First-principles data

Q: What does ωB97X-D3(BJ) give for the reactant complex of the gas-phase protolysis Pt(CH3)2CpCl + HCl → Pt(CH3)CpCl2 + CH4 (singlet)?
A: The distance between the H and C atoms that become bonded in the reaction is 3.24 Å and the MBO of the H–C bond that forms in the reaction is 0.00.

Task: estimate the ωB97X-D3(BJ) result for the product complex of the gas-phase protolysis Ru(dmpd)2 + CH3OH → Ru(CH3O)(dmpd) + Hdmpd (singlet; Hdmpd: 2,4-dimethyl-1,3-pentadiene, dmpd: 2,4-dimethylpentadienyl).
Answer: distance between the H and C atoms that become bonded in the reaction 1.10 Å and MBO of the H–C bond that forms in the reaction 0.93

Task: estimate the ωB97X-D3(BJ) result for the gas-phase silylation Ni(CH2CHCH2)Cp + SiHCl3 → Ni(SiCl3)Cp + CH3CHCH2.
Answer: H–C internuclear separation for the new bond in the second-listed product 1.10 Å and second-product Mayer bond order for the newly created H–C bond 0.96

Task: estimate the ωB97X-D3(BJ) result for the product complex of the gas-phase protolysis Rh(EtCp)(CO)2 + HBr → RhBr(CO)2 + EtCpH (singlet; EtCpH: 1-ethylcyclopentadiene).
Answer: distance between the H and C atoms that become bonded in the reaction 1.10 Å and MBO of the H–C bond that forms in the reaction 0.92

Q: What does ωB97X-D3(BJ) give for the product complex of the gas-phase protolysis Ni(CH2CHCH2)Cp + CH3CH(CH3)OH → Ni(CH3CH(CH3)O)Cp + CH3CHCH2 (in the singlet electronic state)?
A: The distance between the H and C atoms that become bonded in the reaction is 1.10 Å and the MBO of the H–C bond that forms in the reaction is 0.95.

Task: estimate the ωB97X-D3(BJ) result for the transition state of the gas-phase protolysis BH(CH3)2 + H2 → BH2CH3 + CH4 (singlet path).
Answer: length of the developing hydrogen–carbon bond 1.43 Å and Mayer bond order of the developing hydrogen–carbon bond 0.32

Task: estimate the ωB97X-D3(BJ) result for the transition state of the gas-phase protolysis Rh(C2H4)2Cp + CH3SH → Rh(C2H4)2(CH3S) + CpH (singlet pathway).
Answer: length of the developing hydrogen–carbon bond 1.35 Å and Mayer bond order of the developing hydrogen–carbon bond 0.47

Q: What does ωB97X-D3(BJ) give for the transition state of the gas-phase protolysis AlH(CH3)2 + CH3CH(CH3)OH → AlH(CH3CH(CH3)O)(CH3) + CH4 (singlet path)?
A: The length of the developing hydrogen–carbon bond is 1.47 Å and the Mayer bond order of the developing hydrogen–carbon bond is 0.39.